Calculated properties

GFN1-xTB (tight binding) run on Ge3Si5 (space group P-43m, no. 215), biaxial ε∥ = -2.4%, (111) plane (remark: doubtful: the gap is so narrow that the bands may be crossed or inverted) finished: calculated minimum direct band gap = 0.099 eV
PBE run on AlAs6Ga5 (space group P3m1, no. 156), ε_[1-100] = -0.8%, uniaxial finished: calculated minimum direct band gap = 0.311 eV
PBE0@PBE run on Mg2P2Sr (space group P-3m1, no. 164) finished: calculated minimum direct band gap = 3.595 eV
PBEsol+D3 run on As4Ga3In (space group P-43m, no. 215) finished: calculated minimum direct band gap = 0.242 eV [lab value: In0.25Ga0.75As (alloy, F-43m): band gap = 1.18 eV (film, strained on GaAs, optical measurement)]